Calculated properties

* Cs2NdInCl6 (cesium neodymium indium chloride) (space group P21/c, no. 14): r2SCAN+rVV10 zz component of the Cs electric-field-gradient tensor in its principal axis system 2.34 ×10²¹ V/m², EFG asymmetry parameter η at the Cs site 0.85, absolute value of the nuclear quadrupole coupling constant of cesium 0.194 MHz, highest ν$_{NQR}$(Cs) 0.038 MHz, zz component of the In electric-field-gradient tensor in its principal axis system 1.29 ×10²¹ V/m², EFG asymmetry parameter η at the In site 0.33